Crystal & Symmetry & Functional & ΔE$_{f}$ [eV atom⁻¹] \\
\hline
rhombohedral barium molybdenum nitride (Ba$_{2}$MoN$_{2}$) & R-3, no. 148 & r²SCAN & -0.73 \\
monoclinic zirconium tungsten oxide (ZrW$_{2}$O$_{7}$) & Pc, no. 7 & r2SCAN+rVV10 & -2.68 \\
cubic FeBe$_{3}$ intermetallic & Pm-3m, no. 221 & r²SCAN & -0.16 \\
orthorhombic titanium nickel boride (Ti$_{2}$NiB$_{3}$) & Pmmm, no. 47 & r²SCAN & -0.92 \\